Simulation summary

Crystal & System & Method & Remark & Result \\
\hline
polar orthorhombic ZrO₂ (space group Pca2₁) & clamped to the polar phase's (111) plane at -1% biaxial strain, in its own lowest orientation & DFT-PBEsol & not checked against measurements & computed band-gap energy 3.89 eV \\
Pca2₁ HfO₂ with 3.12% Sc on cation sites and 1.56% F on anion sites & stress-free, one quasi-random Hf31ScO63F cell & r2SCAN+rVV10 & not checked against measurements & computed band-gap energy (counting any defect levels) 4.92 eV \\